1. CaCdZn in Ima2, (001) in-plane biaxial strain of +3%: PET-OMAD-S (machine-learned potential) total energy per atom referenced to zero strain 8.310 meV atom⁻¹, average of the two in-plane principal stresses (tension taken as positive) 2.193 GPa